Cr3PdP4 (Pm, #6); DFT-r2SCAN; mean Bader atomic volume of chromium 9.7 Å^3; mean Bader atomic volume of palladium 15.3 Å^3; mean Bader atomic volume of phosphorus 16.9 Å^3
ScZrB4 (Immm, #71); DFT-r2SCAN; density of states at the Fermi level 0.19 per eV per atom
LaSc3Au2 (Pmc21); DFT-r2SCAN; DOS at EF with SOC 0.81 per eV per atom
BiCuGe2S6 (C2/c, #15); DFT-r2SCAN; energy above the convex hull 100 meV/atom; cohesive energy (E_coh) 3.48 eV/atom; crystal density 4.40 g/cm^3; energy of formation including the spin-orbit interaction -0.280 eV/atom